First-principles data

According to r2SCAN+rVV10, thallium indium selenide (Tl2In2Se3) [No. 12] has a field gradient Vzz (In) of -10.6 ×10²¹ V/m², a field gradient's asymmetry (In) of 0.05, a quadrupole coupling size (In) of 198 MHz and a highest NQR line (In) of 33.0 MHz.

At the r2SCAN+U level, K2GaPuBr6 [P21/c] shows a field gradient Vzz (K) of -0.76 ×10²¹ V/m², a field gradient's asymmetry (K) of 0.86, a quadrupole coupling size (K) of 1.11 MHz, a highest NQR line (K) of 0.623 MHz, a field gradient Vzz (Ga) of -0.41 ×10²¹ V/m² and a field gradient's asymmetry (Ga) of 0.81.

At the r²SCAN level, F3KO3Rb2W [No. 42] shows a field gradient Vzz (Rb) of -3.48 ×10²¹ V/m², a field gradient's asymmetry (Rb) of 0.52, a quadrupole coupling size (Rb) of 11.2 MHz, a highest NQR line (Rb) of 5.86 MHz, a field gradient Vzz (K) of 1.23 ×10²¹ V/m² and a field gradient's asymmetry (K) of 0.80.

At the r2SCAN+rVV10 level, C10H8AgN2O10V4 [No. 2] shows a field gradient Vzz (Ag) of -24.7 ×10²¹ V/m² and a field gradient's asymmetry (Ag) of 0.30.

According to r²SCAN, La2AgSi [P21/m] has a field gradient Vzz (Ag) of 17.6 ×10²¹ V/m², a field gradient's asymmetry (Ag) of 0.14, a field gradient Vzz (Si) of -0.94 ×10²¹ V/m² and a field gradient's asymmetry (Si) of 0.45.

At the r²SCAN level, yttrium magnesium sulfide (Y5MgS6) [No. 12] shows a field gradient Vzz (Mg) of -0.16 ×10²¹ V/m², a field gradient's asymmetry (Mg) of 0.09, a quadrupole coupling size (Mg) of 0.758 MHz and a highest NQR line (Mg) of 0.227 MHz.

At the r²SCAN level, Sr5Mg4Al intermetallic [No. 123] shows a field gradient Vzz (Al) of -0.73 ×10²¹ V/m², a field gradient's asymmetry (Al) of 0.00, a quadrupole coupling size (Al) of 2.59 MHz and a highest NQR line (Al) of 0.776 MHz.

According to r2SCAN+rVV10, Cs2Ag2Ni(SCN)6·2H2O [No. 14] has a field gradient Vzz (Cs) of -2.85 ×10²¹ V/m², a field gradient's asymmetry (Cs) of 0.90, a quadrupole coupling size (Cs) of 0.236 MHz, a highest NQR line (Cs) of 0.046 MHz, a field gradient Vzz (Ag) of 4.24 ×10²¹ V/m² and a field gradient's asymmetry (Ag) of 0.48.

At the r²SCAN level, Ba2MgGa4Al3 [P-4m2] shows a field gradient Vzz (Ba) of 4.13 ×10²¹ V/m², a field gradient's asymmetry (Ba) of 0.72, a quadrupole coupling size (Ba) of 23.6 MHz, a highest NQR line (Ba) of 12.7 MHz, a field gradient Vzz (Mg) of -0.94 ×10²¹ V/m² and a field gradient's asymmetry (Mg) of 0.00.

At the r²SCAN level, Sr2RhGa7 [P-4m2] shows a field gradient Vzz (Sr) of -2.00 ×10²¹ V/m², a field gradient's asymmetry (Sr) of 0.05, a quadrupole coupling size (Sr) of 14.8 MHz, a highest NQR line (Sr) of 2.46 MHz, a field gradient Vzz (Rh) of -2.93 ×10²¹ V/m² and a field gradient's asymmetry (Rh) of 0.00.

According to r2SCAN+rVV10, C32H30N6O6V2 [No. 2] has a field gradient Vzz (V) of -7.59 ×10²¹ V/m², a field gradient's asymmetry (V) of 0.91, a quadrupole coupling size (V) of 9.55 MHz and a highest NQR line (V) of 1.86 MHz.

According to r2SCAN+rVV10, sodium bismuth neptunium selenide (Na2BiNpSe4) [No. 10] has a field gradient Vzz (Bi) of 6.96 ×10²¹ V/m², a field gradient's asymmetry (Bi) of 0.30, a quadrupole coupling size (Bi) of 71.1 MHz and a highest NQR line (Bi) of 11.8 MHz.

According to r2SCAN+rVV10, rubidium potassium thallium chloride (Rb3K2TlCl6) [No. 12] has a field gradient Vzz (K) of 0.34 ×10²¹ V/m², a field gradient's asymmetry (K) of 0.02, a quadrupole coupling size (K) of 0.502 MHz, a highest NQR line (K) of 0.251 MHz, a field gradient Vzz (Tl) of 1.63 ×10²¹ V/m² and a field gradient's asymmetry (Tl) of 0.70.

According to r²SCAN, ThFe2Si2 [I4/mmm] has a field gradient Vzz (Th) of -17.2 ×10²¹ V/m², a field gradient's asymmetry (Th) of 0.14, a quadrupole coupling size (Th) of 1292 MHz, a highest NQR line (Th) of 386 MHz, a field gradient Vzz (Fe) of -1.56 ×10²¹ V/m² and a field gradient's asymmetry (Fe) of 0.51.

At the r²SCAN level, EuNi4B [P6/mmm] shows a field gradient Vzz (B) of -0.46 ×10²¹ V/m², a field gradient's asymmetry (B) of 0.00, a quadrupole coupling size (B) of 0.447 MHz and a highest NQR line (B) of 0.224 MHz.

At the r²SCAN level, CaSc2Ru intermetallic [No. 123] shows a field gradient Vzz (Ca) of -2.34 ×10²¹ V/m², a field gradient's asymmetry (Ca) of 0.00, a quadrupole coupling size (Ca) of 2.31 MHz, a highest NQR line (Ca) of 0.494 MHz, a field gradient Vzz (Sc) of 0.70 ×10²¹ V/m² and a field gradient's asymmetry (Sc) of 0.00.

At the r²SCAN level, MgPd4Al3 intermetallic [No. 123] shows a field gradient Vzz (Mg) of -0.15 ×10²¹ V/m², a field gradient's asymmetry (Mg) of 0.00, a quadrupole coupling size (Mg) of 0.703 MHz, a highest NQR line (Mg) of 0.211 MHz, a field gradient Vzz (Pd) of -0.55 ×10²¹ V/m² and a field gradient's asymmetry (Pd) of 0.58.

At the r2SCAN+rVV10 level, AlBr3·6H2O [No. 167] shows a field gradient Vzz (Al) of 0.086 ×10²¹ V/m², a field gradient's asymmetry (Al) of 0.00, a quadrupole coupling size (Al) of 0.304 MHz, a highest NQR line (Al) of 0.091 MHz, a field gradient Vzz (O) of -14.9 ×10²¹ V/m² and a field gradient's asymmetry (O) of 0.51.

According to r²SCAN, HfZrSbAs [P-3m1] has a field gradient Vzz (Hf) of -6.80 ×10²¹ V/m², a field gradient's asymmetry (Hf) of 0.00, a quadrupole coupling size (Hf) of 554 MHz, a highest NQR line (Hf) of 119 MHz, a field gradient Vzz (Zr) of -2.06 ×10²¹ V/m² and a field gradient's asymmetry (Zr) of 0.00.

According to r²SCAN, nickel indium protactinium sulfide (NiInPaS3) [No. 63] has a field gradient Vzz (Ni) of 1.94 ×10²¹ V/m², a field gradient's asymmetry (Ni) of 0.04, a quadrupole coupling size (Ni) of 7.62 MHz, a highest NQR line (Ni) of 3.81 MHz, a field gradient Vzz (In) of 1.64 ×10²¹ V/m² and a field gradient's asymmetry (In) of 0.43.

According to r2SCAN+rVV10, GaSTe2Y4 [No. 10] has a field gradient Vzz (Ga) of 1.94 ×10²¹ V/m², a field gradient's asymmetry (Ga) of 0.52, a quadrupole coupling size (Ga) of 8.01 MHz, a highest NQR line (Ga) of 4.18 MHz, a field gradient Vzz (S) of -1.13 ×10²¹ V/m² and a field gradient's asymmetry (S) of 0.41.

According to r²SCAN, Ga4Sn intermetallic [No. 139] has a field gradient Vzz (Sn) of -2.08 ×10²¹ V/m² and a field gradient's asymmetry (Sn) of 0.00.

According to r²SCAN, La9InAl2 intermetallic [No. 123] has a field gradient Vzz (In) of 1.56 ×10²¹ V/m², a field gradient's asymmetry (In) of 0.00, a quadrupole coupling size (In) of 29.1 MHz, a highest NQR line (In) of 4.84 MHz, a field gradient Vzz (Al) of -0.12 ×10²¹ V/m² and a field gradient's asymmetry (Al) of 0.00.

At the r²SCAN level, Rh2SbSi [No. 11] shows a field gradient Vzz (Si) of -2.46 ×10²¹ V/m², a field gradient's asymmetry (Si) of 0.93, a field gradient Vzz (Sb) of -12.9 ×10²¹ V/m², a field gradient's asymmetry (Sb) of 0.99, a quadrupole coupling size (Sb) of 169 MHz and a highest NQR line (Sb) of 44.8 MHz.

At the r²SCAN level, sodium barium bismuth oxide (NaBa3BiO6) [No. 167] shows a field gradient Vzz (Na) of -1.06 ×10²¹ V/m², a field gradient's asymmetry (Na) of 0.00, a quadrupole coupling size (Na) of 2.65 MHz, a highest NQR line (Na) of 1.33 MHz, a field gradient Vzz (Ba) of -9.80 ×10²¹ V/m² and a field gradient's asymmetry (Ba) of 0.58.

According to r²SCAN, cesium protactinium osmium oxide (CsPaOsO6) [No. 74] has a field gradient Vzz (Cs) of -0.88 ×10²¹ V/m², a field gradient's asymmetry (Cs) of 0.63, a quadrupole coupling size (Cs) of 0.073 MHz and a highest NQR line (Cs) of 0.015 MHz.

According to r2SCAN+U, calcium indium uranium chloride (CaInUCl6) [No. 163] has a field gradient Vzz (Ca) of 0.30 ×10²¹ V/m², a field gradient's asymmetry (Ca) of 0.00, a quadrupole coupling size (Ca) of 0.293 MHz, a highest NQR line (Ca) of 0.063 MHz, a field gradient Vzz (In) of 0.21 ×10²¹ V/m² and a field gradient's asymmetry (In) of 0.00.

According to r²SCAN, ordered Mn2CoGe0.5Si0.5 [No. 115] has a field gradient Vzz (Co) of -0.65 ×10²¹ V/m², a field gradient's asymmetry (Co) of 0.26, a quadrupole coupling size (Co) of 6.64 MHz, a highest NQR line (Co) of 1.41 MHz, a field gradient Vzz (Ge) of 1.12 ×10²¹ V/m² and a field gradient's asymmetry (Ge) of 0.00.

According to r2SCAN+U, cobalt tantalum oxide (CoTaO4) [No. 13] has a field gradient Vzz (Co) of 0.86 ×10²¹ V/m², a field gradient's asymmetry (Co) of 0.23, a quadrupole coupling size (Co) of 8.76 MHz, a highest NQR line (Co) of 1.87 MHz, a field gradient Vzz (Ta) of 23.2 ×10²¹ V/m² and a field gradient's asymmetry (Ta) of 0.37.

According to r²SCAN, DyVB4 [Pbam] has a field gradient Vzz (V) of 5.56 ×10²¹ V/m², a field gradient's asymmetry (V) of 0.89, a quadrupole coupling size (V) of 7.00 MHz and a highest NQR line (V) of 1.37 MHz.

At the r²SCAN level, RaRh4O8 [R-3m] shows a field gradient Vzz (Ra) of -40.6 ×10²¹ V/m² and a field gradient's asymmetry (Ra) of 0.00.

At the r²SCAN level, B3Eu5FO9 [No. 62] shows a field gradient Vzz (F) of -0.61 ×10²¹ V/m² and a field gradient's asymmetry (F) of 0.54.